Relaxed structures from a DFT study of SiMe3(NHSiMe3) adsorbed on bare bixbyite In2O3(111)

They can include metastable forms and reference structures, such as a clean host or a free molecule. Learned potentials proposed many of the starting structures, and made any amorphous part.

A slab (C6H19In48NO72Si2), relaxed in r2SCAN+rVV10 with the first 40 atoms held:
148
Lattice="14.3236 0 0 -7.1618 12.4046 0 0 0 32" pbc="T T F"
O -0.072 6.263 5
O 1.769 9.211 5
O -1.705 9.331 5
O 3.417 6.011 5.369
O -3.668 6.436 5.37
O 0.243 12.359 5.369
O 10.505 0.03 5.508
O 8.788 2.981 5.468
O 1.933 3.287 5.507
O 5.347 3.3 5.468
O 7.343 6.12 5.468
O 9.039 9.083 5.508
In -0.003 8.268 5.784
In 6.966 1.944 5.857
In 9.152 5.06 5.857
In 5.36 5.396 5.857
In -1.804 5.543 5.966
In 3.259 8.071 5.965
In -1.462 11.191 5.966
In 10.611 2.016 6.104
In 3.6 2.203 6.105
In 1.517 5.307 6.093
In 7.268 8.181 6.105
In -3.327 8.433 6.094
In 1.802 11.065 6.093
In 0.326 2.225 6.333
In -5.4 11.005 6.333
In 5.066 11.575 6.333
O 1.904 0.682 6.372
O 12.775 1.308 6.37
O 6.798 10.41 6.373
O 5.116 0.781 6.595
O 11.085 4.04 6.595
O 5.277 7.579 6.595
O -0.346 4.232 6.854
O 3.665 9.989 6.854
O -3.326 10.585 6.854
O 1.596 7.308 7.069
O -1.633 7.364 7.07
O 0.03 10.133 7.069
O 7.219 2.204 7.955
O 5.451 5.047 7.954
O 8.804 5.153 7.955
O 10.52 1.814 8.232
O 3.47 2.384 8.233
O 7.487 8.203 8.232
O 1.93 4.862 8.368
O -3.912 8.301 8.367
O 1.973 11.64 8.37
O 0.306 1.986 8.466
O -5.59 11.133 8.472
O 5.282 11.68 8.469
In 5.346 1.293 8.749
In 2.044 0.822 8.821
In 12.581 1.359 8.832
In 10.53 3.987 8.75
In 5.601 7.126 8.75
In 6.854 10.218 8.828
In -0.004 4.131 8.972
In 7.157 4.135 8.97
In -3.565 10.332 8.992
In 3.576 10.339 8.972
In 1.735 6.903 9.116
In -2.047 7.454 9.125
In 0.296 10.449 9.127
In 8.717 1.145 9.181
In 3.791 4.28 9.187
In 8.971 6.976 9.177
O -0.318 6.272 9.47
O 1.884 8.991 9.468
O -1.572 9.532 9.527
O -1.936 3.397 9.584
O 5.181 9.033 9.58
O -3.254 12.38 9.58
O 6.826 0.075 9.701
O 10.854 5.878 9.7
O 3.805 6.453 9.705
O 5.511 3.114 9.988
O 8.866 3.225 9.985
O 7.089 6.065 9.98
O 1.625 0.916 10.87
O 12.719 0.959 10.884
O 7.13 10.544 10.88
O 0.338 4.034 11.094
O -3.816 10.091 11.123
O 3.488 10.684 11.097
O 9.046 0.703 11.331
O 3.236 4.229 11.349
O 9.19 7.48 11.307
O 1.546 6.95 11.539
O 0.36 10.267 11.535
In -0.337 6.036 11.601
O -1.917 7.563 11.564
In 2.091 9.092 11.596
In -1.742 9.648 11.713
In 7.056 0.109 11.822
In 10.715 6.058 11.823
In 3.713 6.252 11.83
In 5.36 9.608 11.848
In -3.84 12.253 11.83
In -1.526 2.96 11.858
In 11.054 0.196 11.984
In 1.797 2.73 11.982
In 8.63 9.48 11.975
In 8.962 2.878 12.083
In 5.165 3.213 12.086
In 7.355 6.331 12.074
In 14.319 0.005 12.16
O 3.817 8.236 12.432
O -1.88 11.639 12.449
O 6.979 2.163 12.489
O -1.941 4.976 12.452
O 8.974 4.975 12.488
O 5.534 5.293 12.484
O 3.658 1.841 12.591
O 10.898 2.254 12.596
O 6.921 8.319 12.584
O -5.463 11.365 12.943
O 0.065 2.009 12.953
O 5.384 11.46 12.953
H -3.828 8.326 13.338
H 1.408 11.307 13.509
H 0.916 7.95 13.736
H -4.537 9.702 14.249
C -4.115 8.69 14.331
H -1.737 10.625 14.251
C 1.035 11.447 14.529
H 2.322 8.584 14.605
N -1.385 9.712 14.558
H 0.335 12.291 14.554
H -1.661 6.558 14.705
H 9.443 8.027 14.741
C 1.252 8.37 14.689
H 1.893 11.728 15.146
Si 0.253 9.87 15.186
H 1.147 7.57 15.426
Si -2.593 8.756 15.41
C -1.918 7.037 15.656
H -2.674 6.41 16.136
H -1.033 7.015 16.296
H -3.44 10.558 16.874
C -3.134 9.52 17.026
C 0.31 9.998 17.051
H -4.001 8.98 17.414
H 1.351 10.11 17.365
H -0.245 10.862 17.421
H -0.083 9.107 17.545
H -2.362 9.506 17.795

A slab (C6H19In48NO72Si2), relaxed in r2SCAN+rVV10 with the first 40 atoms held:
148
Lattice="14.3236 0 0 -7.1618 12.4046 0 0 0 32" pbc="T T F"
O -0.072 6.263 5
O 1.769 9.211 5
O -1.705 9.331 5
O 3.417 6.011 5.369
O -3.668 6.436 5.37
O 0.243 12.359 5.369
O 10.505 0.03 5.508
O 8.788 2.981 5.468
O 1.933 3.287 5.507
O 5.347 3.3 5.468
O 7.343 6.12 5.468
O 9.039 9.083 5.508
In -0.003 8.268 5.784
In 6.966 1.944 5.857
In 9.152 5.06 5.857
In 5.36 5.396 5.857
In -1.804 5.543 5.966
In 3.259 8.071 5.965
In -1.462 11.191 5.966
In 10.611 2.016 6.104
In 3.6 2.203 6.105
In 1.517 5.307 6.093
In 7.268 8.181 6.105
In -3.327 8.433 6.094
In 1.802 11.065 6.093
In 0.326 2.225 6.333
In -5.4 11.005 6.333
In 5.066 11.575 6.333
O 1.904 0.682 6.372
O 12.775 1.308 6.37
O 6.798 10.41 6.373
O 5.116 0.781 6.595
O 11.085 4.04 6.595
O 5.277 7.579 6.595
O -0.346 4.232 6.854
O 3.665 9.989 6.854
O -3.326 10.585 6.854
O 1.596 7.308 7.069
O -1.633 7.364 7.07
O 0.03 10.133 7.069
O 7.219 2.197 7.957
O 5.459 5.049 7.957
O 8.802 5.15 7.956
O 10.519 1.812 8.233
O 3.472 2.384 8.233
O 7.49 8.203 8.235
O 1.933 4.865 8.366
O -3.915 8.297 8.372
O 1.98 11.644 8.37
O 0.308 1.987 8.469
O -5.598 11.143 8.47
O 5.281 11.678 8.469
In 10.526 3.982 8.749
In 2.045 0.829 8.838
In 5.349 1.289 8.754
In 12.582 1.357 8.829
In 5.605 7.125 8.752
In 6.853 10.219 8.833
In 0 4.133 8.973
In 7.16 4.132 8.973
In -3.582 10.34 8.975
In 3.578 10.334 8.976
In 1.736 6.909 9.121
In -2.048 7.448 9.121
In 0.306 10.455 9.118
In 8.716 1.142 9.189
In 3.793 4.28 9.184
In 8.97 6.977 9.187
O -0.317 6.266 9.464
O 1.878 9.001 9.481
O -1.572 9.549 9.481
O -1.937 3.397 9.584
O 5.184 9.03 9.583
O -3.254 12.382 9.584
O 6.833 0.067 9.711
O 10.84 5.872 9.701
O 3.809 6.454 9.704
O 5.517 3.112 9.988
O 8.866 3.213 9.988
O 7.103 6.07 9.99
O 1.629 0.916 10.891
O 12.725 0.954 10.88
O 7.133 10.538 10.886
O 0.332 4.039 11.098
O -3.843 10.093 11.094
O 3.494 10.678 11.102
O 3.24 4.225 11.336
O 9.045 0.686 11.354
O 9.204 7.485 11.354
O 1.548 6.961 11.518
O -1.914 7.567 11.491
In -0.338 6.052 11.603
In 2.09 9.096 11.621
In -1.776 9.664 11.624
O 0.351 10.255 11.588
In 7.053 0.084 11.839
In -1.522 2.955 11.843
In 10.716 6.054 11.818
In 3.715 6.247 11.828
In 5.36 9.603 11.855
In -3.839 12.249 11.859
In 11.062 0.191 11.985
In 1.797 2.743 12.002
In 8.628 9.483 11.991
In 8.958 2.864 12.086
In 5.166 3.205 12.087
In 7.356 6.324 12.09
In 0.001 0.001 12.167
O 3.82 8.227 12.44
O -1.883 11.603 12.434
O 6.976 2.146 12.484
O -1.943 4.976 12.463
O 8.975 4.961 12.481
O 5.534 5.285 12.486
O 3.657 1.843 12.602
O 10.904 2.255 12.585
O 6.923 8.314 12.595
O 0.06 2.009 12.96
O -5.458 11.346 12.96
O 5.392 11.458 12.954
H 1.499 5.286 13.345
H -3.151 8.457 13.465
H 0.801 8.414 13.886
H -1.886 9.425 14.284
C 1.431 5.069 14.417
H -1.396 5.639 14.374
C -2.793 8.825 14.434
H 0.898 4.12 14.547
H 10.157 5.773 14.657
H 2.352 8.134 14.712
H 2.453 4.936 14.787
C 1.266 8.133 14.839
H -3.555 9.5 14.835
N -1.101 6.407 14.979
Si 0.586 6.46 15.364
C 10.365 6.282 15.605
Si -2.433 7.355 15.559
H 1.01 8.914 15.56
H 9.48 6.874 15.855
H 10.468 5.498 16.358
C 0.96 6.197 17.172
C -2.055 8.052 17.248
H -1.171 8.695 17.239
H 2.041 6.193 17.332
H 0.568 5.237 17.517
H -2.893 8.663 17.59
H 0.538 6.979 17.803
H -1.891 7.263 17.984

A slab (C6H19In48NO72Si2), relaxed in r2SCAN+rVV10 with the first 40 atoms held:
148
Lattice="14.3236 0 0 -7.1618 12.4046 0 0 0 32" pbc="T T F"
O -0.072 6.263 5
O 1.769 9.211 5
O -1.705 9.331 5
O 3.417 6.011 5.369
O -3.668 6.436 5.37
O 0.243 12.359 5.369
O 10.505 0.03 5.508
O 8.788 2.981 5.468
O 1.933 3.287 5.507
O 5.347 3.3 5.468
O 7.343 6.12 5.468
O 9.039 9.083 5.508
In -0.003 8.268 5.784
In 6.966 1.944 5.857
In 9.152 5.06 5.857
In 5.36 5.396 5.857
In -1.804 5.543 5.966
In 3.259 8.071 5.965
In -1.462 11.191 5.966
In 10.611 2.016 6.104
In 3.6 2.203 6.105
In 1.517 5.307 6.093
In 7.268 8.181 6.105
In -3.327 8.433 6.094
In 1.802 11.065 6.093
In 0.326 2.225 6.333
In -5.4 11.005 6.333
In 5.066 11.575 6.333
O 1.904 0.682 6.372
O 12.775 1.308 6.37
O 6.798 10.41 6.373
O 5.116 0.781 6.595
O 11.085 4.04 6.595
O 5.277 7.579 6.595
O -0.346 4.232 6.854
O 3.665 9.989 6.854
O -3.326 10.585 6.854
O 1.596 7.308 7.069
O -1.633 7.364 7.07
O 0.03 10.133 7.069
O 7.219 2.203 7.955
O 5.451 5.047 7.954
O 8.804 5.152 7.954
O 10.52 1.814 8.232
O 3.47 2.384 8.233
O 7.487 8.203 8.232
O 1.93 4.862 8.368
O -3.912 8.301 8.367
O 1.973 11.64 8.37
O 0.306 1.986 8.466
O -5.59 11.133 8.472
O 5.282 11.68 8.469
In 5.346 1.292 8.749
In 2.044 0.821 8.822
In 12.581 1.358 8.832
In 10.53 3.987 8.75
In 5.601 7.126 8.75
In 6.854 10.218 8.828
In -0.004 4.131 8.971
In 7.157 4.135 8.969
In -3.565 10.331 8.992
In 3.576 10.338 8.972
In 1.735 6.903 9.116
In -2.047 7.454 9.125
In 0.296 10.449 9.127
In 8.717 1.145 9.181
In 3.791 4.28 9.187
In 8.971 6.976 9.176
O -0.318 6.272 9.47
O 1.884 8.991 9.468
O -1.571 9.532 9.527
O -1.936 3.397 9.584
O 5.182 9.033 9.58
O -3.254 12.379 9.58
O 6.827 0.075 9.702
O 10.854 5.877 9.699
O 3.805 6.452 9.705
O 5.511 3.113 9.988
O 8.867 3.225 9.985
O 7.089 6.065 9.98
O 1.626 0.915 10.871
O 12.719 0.959 10.884
O 7.131 10.544 10.88
O 0.339 4.034 11.094
O -3.816 10.09 11.123
O 3.489 10.684 11.097
O 9.046 0.702 11.331
O 3.236 4.228 11.349
O 9.189 7.479 11.306
O 1.546 6.95 11.539
O 0.36 10.267 11.535
In -0.337 6.036 11.6
O -1.917 7.562 11.563
In 2.091 9.092 11.596
In -1.741 9.648 11.713
In 7.056 0.108 11.823
In 10.715 6.057 11.822
In 3.714 6.252 11.83
In 5.36 9.607 11.847
In -3.84 12.251 11.831
In -1.526 2.959 11.858
In 11.054 0.196 11.984
In 1.797 2.729 11.982
In 8.63 9.48 11.975
In 8.962 2.877 12.083
In 5.165 3.213 12.086
In 7.355 6.331 12.073
In 14.319 0.004 12.16
O 3.818 8.236 12.431
O 6.979 2.162 12.489
O -1.941 4.975 12.451
O 8.974 4.975 12.488
O 5.534 5.292 12.483
O -1.88 11.637 12.45
O 3.659 1.841 12.59
O 10.898 2.254 12.596
O 6.921 8.319 12.584
O -5.463 11.363 12.943
O 0.065 2.009 12.953
O 5.384 11.459 12.953
H -3.829 8.325 13.327
H 1.401 11.312 13.515
H 0.923 7.947 13.734
C -4.112 8.675 14.326
H -4.535 9.687 14.258
H -1.743 10.612 14.259
C 1.024 11.449 14.534
H 2.329 8.599 14.591
N -1.384 9.698 14.556
H 0.317 12.287 14.558
H -1.653 6.539 14.658
H 9.448 8.006 14.73
C 1.262 8.374 14.684
Si 0.253 9.865 15.185
H 1.879 11.735 15.153
H 1.173 7.574 15.423
Si -2.586 8.725 15.399
C -1.903 7.006 15.616
H -2.652 6.369 16.094
H -1.013 6.98 16.248
H -3.427 10.5 16.902
C -3.122 9.458 17.031
C 0.307 9.983 17.051
H -3.99 8.911 17.408
H 1.347 10.109 17.365
H -0.261 10.837 17.427
H -0.072 9.084 17.539
H -2.35 9.425 17.799

A slab (C6H19In48NO72Si2), relaxed in r2SCAN+rVV10 with the first 40 atoms held:
148
Lattice="14.3236 0 0 -7.1618 12.4046 0 0 0 32" pbc="T T F"
O -0.072 6.263 5
O 1.769 9.211 5
O -1.705 9.331 5
O 3.417 6.011 5.369
O -3.668 6.436 5.37
O 0.243 12.359 5.369
O 10.505 0.03 5.508
O 8.788 2.981 5.468
O 1.933 3.287 5.507
O 5.347 3.3 5.468
O 7.343 6.12 5.468
O 9.039 9.083 5.508
In -0.003 8.268 5.784
In 6.966 1.944 5.857
In 9.152 5.06 5.857
In 5.36 5.396 5.857
In -1.804 5.543 5.966
In 3.259 8.071 5.965
In -1.462 11.191 5.966
In 10.611 2.016 6.104
In 3.6 2.203 6.105
In 1.517 5.307 6.093
In 7.268 8.181 6.105
In -3.327 8.433 6.094
In 1.802 11.065 6.093
In 0.326 2.225 6.333
In -5.4 11.005 6.333
In 5.066 11.575 6.333
O 1.904 0.682 6.372
O 12.775 1.308 6.37
O 6.798 10.41 6.373
O 5.116 0.781 6.595
O 11.085 4.04 6.595
O 5.277 7.579 6.595
O -0.346 4.232 6.854
O 3.665 9.989 6.854
O -3.326 10.585 6.854
O 1.596 7.308 7.069
O -1.633 7.364 7.07
O 0.03 10.133 7.069
O 7.225 2.19 7.963
O 5.464 5.053 7.956
O 8.803 5.172 7.961
O 3.468 2.382 8.249
O 7.491 8.191 8.231
O 10.529 1.82 8.251
O 1.918 4.86 8.414
O -3.909 8.296 8.389
O 1.975 11.636 8.383
O 0.305 1.999 8.492
O -5.603 11.157 8.487
O 5.283 11.687 8.503
In 10.506 4.009 8.726
In 5.604 7.126 8.743
In 2.04 0.835 8.817
In 5.348 1.278 8.753
In 12.582 1.365 8.793
In 6.843 10.188 8.754
In 0.004 4.134 8.982
In 7.167 4.137 8.959
In -3.583 10.334 8.983
In 3.565 10.321 8.972
In 1.736 6.917 9.117
In -2.041 7.43 9.119
In 0.293 10.454 9.113
In 8.71 1.14 9.184
In 3.822 4.297 9.15
In 8.969 6.98 9.194
O 1.859 8.993 9.523
O -1.572 9.521 9.516
O -1.946 3.424 9.561
O -0.306 6.235 9.561
O 5.175 9.028 9.582
O -3.297 12.398 9.633
O 6.811 0.054 9.734
O 10.857 5.878 9.743
O 3.8 6.481 9.704
O 5.538 3.109 9.979
O 8.869 3.229 9.984
O 7.089 6.069 10.005
O 7.165 10.427 10.817
O 12.811 1.057 10.938
O 1.548 0.987 10.95
O -3.836 10.096 11.128
O 3.523 10.68 11.11
O 9.05 0.695 11.338
O 0.253 3.881 11.272
O 3.299 4.275 11.288
O 9.184 7.494 11.348
O 1.566 6.934 11.645
O -1.906 7.582 11.643
O 0.362 10.271 11.637
In -1.733 3.088 11.709
In -0.319 6.064 11.698
In 2.08 9.103 11.656
In -1.754 9.662 11.656
In 3.74 6.291 11.831
In 5.359 9.558 11.831
In 7.065 0.065 11.865
In 11.058 0.194 11.938
In 1.956 2.823 11.886
In 10.709 6.118 11.866
In -3.802 12.238 11.858
In 7.172 12.233 11.888
In 8.654 9.449 12.018
In 8.917 2.898 12.07
In 5.246 3.226 12.063
In 7.351 6.329 12.103
O 3.719 1.84 12.527
O 6.993 2.128 12.537
O 10.869 2.265 12.548
O -1.955 5.015 12.524
O 8.977 4.983 12.51
O 5.529 5.296 12.532
O 3.815 8.261 12.487
O -1.88 11.586 12.495
O 6.926 8.326 12.637
O -5.493 11.392 12.925
O 5.462 11.499 12.898
H 3.147 4.401 13.997
O 1.455 3.205 14.102
H 9.868 0.762 14.34
H 13.433 1.034 14.321
H 11.14 4.208 14.432
N -1.079 2.014 14.547
C 2.69 3.693 14.69
H 4.101 12.104 14.695
H 3.372 2.86 14.855
C 10.651 0.528 15.066
H -0.883 4.969 15.069
H 9.734 3.484 15.198
Si 0.263 2.83 15.273
C 10.808 3.656 15.31
Si 11.699 2.028 15.478
H 2.486 4.218 15.623
C -0.314 4.492 15.872
H 10.153 0.184 15.976
H 1.588 0.9 15.975
H 0.528 5.14 16.122
H 10.946 4.283 16.195
C 1.158 1.759 16.501
H -0.956 4.439 16.75
H 1.971 2.275 17.014
H 0.476 1.376 17.259
C 12.075 1.77 17.307
H 12.501 0.782 17.495
H 11.124 1.819 17.847
H 12.734 2.514 17.757

A slab (C6H19In48NO72Si2), relaxed in r2SCAN+rVV10 with the first 40 atoms held:
148
Lattice="14.3236 0 0 -7.1618 12.4046 0 0 0 32" pbc="T T F"
O -0.072 6.263 5
O 1.769 9.211 5
O -1.705 9.331 5
O 3.417 6.011 5.369
O -3.668 6.436 5.37
O 0.243 12.359 5.369
O 10.505 0.03 5.508
O 8.788 2.981 5.468
O 1.933 3.287 5.507
O 5.347 3.3 5.468
O 7.343 6.12 5.468
O 9.039 9.083 5.508
In -0.003 8.268 5.784
In 6.966 1.944 5.857
In 9.152 5.06 5.857
In 5.36 5.396 5.857
In -1.804 5.543 5.966
In 3.259 8.071 5.965
In -1.462 11.191 5.966
In 10.611 2.016 6.104
In 3.6 2.203 6.105
In 1.517 5.307 6.093
In 7.268 8.181 6.105
In -3.327 8.433 6.094
In 1.802 11.065 6.093
In 0.326 2.225 6.333
In -5.4 11.005 6.333
In 5.066 11.575 6.333
O 1.904 0.682 6.372
O 12.775 1.308 6.37
O 6.798 10.41 6.373
O 5.116 0.781 6.595
O 11.085 4.04 6.595
O 5.277 7.579 6.595
O -0.346 4.232 6.854
O 3.665 9.989 6.854
O -3.326 10.585 6.854
O 1.596 7.308 7.069
O -1.633 7.364 7.07
O 0.03 10.133 7.069
O 7.226 2.192 7.965
O 5.443 5.048 7.966
O 8.805 5.153 7.96
O 10.514 1.819 8.239
O 7.484 8.206 8.249
O 3.477 2.37 8.25
O 1.923 4.866 8.396
O -3.916 8.299 8.39
O 1.97 11.64 8.385
O 0.316 1.987 8.503
O -5.586 11.149 8.49
O 5.281 11.679 8.482
In 5.369 1.279 8.731
In 10.525 3.992 8.749
In 2.05 0.83 8.806
In 12.569 1.371 8.79
In 5.59 7.126 8.761
In 6.848 10.22 8.8
In 7.165 4.134 8.954
In -0.022 4.158 8.967
In -3.578 10.323 8.964
In 3.569 10.335 8.978
In 1.738 6.918 9.117
In -2.05 7.436 9.116
In 0.292 10.453 9.111
In 8.72 1.145 9.197
In 3.79 4.278 9.179
In 8.967 6.959 9.174
O -0.308 6.3 9.521
O 1.857 8.998 9.527
O -1.589 9.538 9.539
O -1.939 3.405 9.588
O 5.193 9.042 9.615
O -3.244 12.374 9.594
O 6.82 0.055 9.739
O 10.856 5.878 9.726
O 3.795 6.432 9.758
O 5.514 3.103 9.984
O 8.862 3.225 10.004
O 7.083 6.056 9.995
O 12.696 0.987 10.861
O 7.182 10.593 10.879
O 1.733 0.904 10.968
O 0.311 4.047 11.101
O 3.483 10.693 11.111
O -3.889 10.132 11.155
O 9.197 7.459 11.325
O 9.041 0.713 11.364
O 3.28 4.126 11.415
O 1.555 6.943 11.647
O -1.939 7.584 11.641
In -0.338 6.071 11.66
In 2.074 9.105 11.664
In -1.754 9.65 11.676
O 0.34 10.275 11.672
In -3.766 12.219 11.746
In -1.572 2.992 11.833
In 5.33 9.605 11.844
In 7.073 0.071 11.861
In 10.719 6.05 11.86
In 3.676 6.261 11.884
In 8.596 9.403 11.892
In 14.247 0.035 12.021
In 11.036 0.197 11.997
In 1.743 2.792 11.979
In 8.964 2.878 12.104
In 5.276 3.302 12.05
In 7.354 6.316 12.085
O 6.961 2.139 12.529
O -1.932 4.978 12.482
O 8.965 4.97 12.515
O 5.514 5.337 12.535
O 3.81 8.257 12.48
O -1.91 11.614 12.487
O 10.906 2.247 12.622
O 6.909 8.326 12.555
O 3.72 1.828 12.85
O 0.071 1.981 12.949
O 5.417 11.473 12.934
O -5.516 11.303 13.117
C 4.03 1.749 14.268
H 4.937 1.159 14.408
H 0.757 1.049 14.457
H 4.201 2.757 14.665
H 3.196 1.302 14.811
Si -5.63 11.281 14.798
H 6.471 10.241 14.925
H 7.71 8.986 15.023
H -3.136 11.361 14.983
N 1.051 0.459 15.247
H -3.761 9.736 15.268
C 7.455 10.002 15.335
C -3.948 10.8 15.45
H 12.318 1.113 15.752
H 0.103 3.337 15.76
H 7.38 10.002 16.427
H -3.889 10.954 16.531
H 5.415 12.021 16.642
C 12.767 0.692 16.656
Si 0.275 1.062 16.68
C 0.519 2.915 16.68
H 1.579 3.178 16.725
H 12.251 1.118 17.52
H 0.017 3.397 17.522
C 1.084 0.282 18.176
H 2.15 0.519 18.218
H -6.179 11.599 18.177
H 0.626 0.649 19.097

The free adsorbate (C6H19NSi2), relaxed in r2SCAN+rVV10:
28
C6H19NSi2
Si 1.421 0.661 -0.232
C 2.413 -0.791 -0.872
H 2.333 -0.873 -1.959
H 3.472 -0.69 -0.621
H 2.061 -1.733 -0.446
C 2.075 2.235 -1
H 1.961 2.222 -2.087
H 3.138 2.365 -0.786
H 1.549 3.114 -0.618
C 1.603 0.721 1.629
H 1.199 -0.176 2.105
H 1.078 1.582 2.05
H 2.655 0.794 1.917
C -0.855 -2.185 0.31
Si -1.516 -0.465 -0.011
C -2.186 0.218 1.598
C -2.895 -0.523 -1.272
N -0.253 0.529 -0.656
H -0.489 -2.646 -0.61
H -1.636 -2.828 0.723
H -0.031 -2.176 1.027
H -1.406 0.275 2.36
H -2.585 1.226 1.462
H -2.99 -0.408 1.993
H -3.736 -1.118 -0.908
H -2.556 -0.965 -2.211
H -3.275 0.478 -1.49
H -0.548 1.155 -1.393
